{"formula": "α-quartz SiO2(10-10) with 7.6 vicinal silanols per nm²", "case": "etch step (*O)3Si(OH) + HF(g) + NH3(g) → (*O)2SiF(OH) + *OH + NH3(g) (HF breaking the Si-O back bond, with NH3 as the proton's relay), 1.31 nm² cell", "xc": "r2SCAN+rVV10", "remark": "not checked against measurements", "total adsorption energy of the two co-adsorbed reactants (negative for exothermic adsorption) [eV]": -1.41, "ΣE(isolated products) − ΣE(isolated reactants) [eV]": 0.29, "ΔE_rxn (separated reactants → separated products, best site found) [eV]": -0.46, "energy of reaction from infinitely separated reactants to surface-bound products prior to desorption [eV]": -0.27}